Calculations on V_Si close to the interface between nitrided SiO2 and the polar faces of 4H-SiC (3.2 Å into the 4H-SiC from interface 1 (4H-SiC Si face (0001), SiO2 nitrided)) with DFT (r2SCAN) (remark: one site in one model; shallow levels aren't counted; the defect moves or rebonds away from this site; its rebonding leaves an atom further out short of a bond) yield a stable charge with the Fermi level at the VBM of 4H-SiC of 2 e and a stable charge with the Fermi level at the CBM of 4H-SiC of -3 e.